TiWO₅ (Pm, monoclinic), -3.6% uniaxial strain along [001]
functional: DFT (PBEsol)
atomic volume: 11.6 A^3/atom

HfZr2TiN4 (Pmm2), -3% biaxial strain in the (001) plane
functional: r2SCAN meta-GGA
atomic volume: 10.9 A^3/atom